Simulation summary

Zr₁₂TiZn₃ in P4/mmm
functional: r²SCAN
zirconium 4d occupation number per atom: 3.3
occupied Zr 4d band center relative to the Fermi level: -1.37 eV
titanium 3d occupation number per atom: 2.7
occupied Ti 3d band center relative to the Fermi level: -1.20 eV
zinc 3d occupation number per atom: 9.9
occupied Zn 3d band center relative to the Fermi level: -6.79 eV